Formula; Symmetry; Functional; Remark; Highest zone-center phonon frequency [cm-1]
hcp Ru; P63/mmc; GFN1-xTB (tight binding); without LO-TO splitting; 197